r2SCAN meta-GGA run on Sc2TiSbO6 (R3) finished: net magnetization = 0.1 μB/atom
DD-r2SCANH run on Sr3PSb (Pmmn) finished: strong optical absorption onset E_onset at 10 μm⁻¹ = 2.388 eV, power reflection coefficient at 589 nm = 28.58 %, optical constant n at 589 nm = 3.292, extinction coefficient k at 589 nm = 0.118, optical constant n at 193 nm = 1.385, extinction coefficient k at 193 nm = 1.761
rev-vdW-DF2 run on MnN2S2 (P-3m1) finished: computed bandgap = 0.0 eV
DFT (PBEsol) run on AgCa2AlTe4 (I-42m) finished: ΔH_f = -0.8 eV atom⁻¹
rVV10 run on AuCu3-type PuAl3 finished: mean atomic volume = 19 Å3/atom
HSE06 hybrid DFT run on Rb2GeClBr5 (I4mm), +1.6% biaxial strain in the (001) plane finished: lattice parameter a = 7.646 angstrom, unit-cell parameter c = 10.40 angstrom, volumetric mass density = 3.704 g/cm^3, average nearest-neighbor distance = 2.724 angstrom, shortest Ge–X distance (X in the first shell) = 2.290 angstrom, maximum first-shell bond length around germanium = 2.490 angstrom
HSE06 hybrid DFT run on ScBiS3 (R3c), -2% equibiaxial strain in (0001) finished: lattice parameter a = 6.690 angstrom, unit-cell parameter c = 18.18 angstrom, volumetric mass density = 4.949 g/cm^3, average nearest-neighbor distance = 2.583 angstrom, shortest Bi–X distance (X in the first shell) = 2.757 angstrom, maximum first-shell bond length around bismuth = 2.820 angstrom
optB88-vdW run on BaPd3Ge (I4mm) finished: near-Fermi-level density of states (DOS, window half-width ≈ 0.2 eV) = 0.324 states/eV per atom